violarite (FeNi₂S₄) (space group #227), (110) biaxial strain, ε∥ = -1.5%, ε⊥ = 0 by PBE → density of states within about 0.4 eV of the Fermi energy 0.514 states/eV per atom
Hf5ZrN6 (space group P2/m) by r2SCAN → density of states within about 0.4 eV of the Fermi energy 0.290 states/eV per atom
WMo₂ReS₈ (space group #44), +2.4% biaxial strain parallel to (010) by PBE+D3(BJ) (remark: doubtful) → density of states within about 0.4 eV of the Fermi energy 0.266 states/eV per atom
Sn₂GeSi₄ (space group #160), +1% biaxial strain parallel to (0001) by PBE → density of states within about 0.4 eV of the Fermi energy 0.132 states/eV per atom, total energy per atom referenced to zero strain 1.983 meV atom⁻¹, average in-plane stress (tensile positive) 1.336 GPa
Zn5Sn7 (space group I4mm) by vdW-DF → density of states within about 0.4 eV of the Fermi energy 0.462 states/eV per atom
Cu₅ZnO₆ (space group #164) by PBE → density of states within about 0.4 eV of the Fermi energy 0.685 states/eV per atom
NbW₃S₈ (space group #25), +1.2% biaxial strain parallel to (010) by LDA → density of states within about 0.4 eV of the Fermi energy 0.221 states/eV per atom
TaMo2ReS8 (space group P-6m2) by revPBE → density of states within about 0.4 eV of the Fermi energy 0.390 states/eV per atom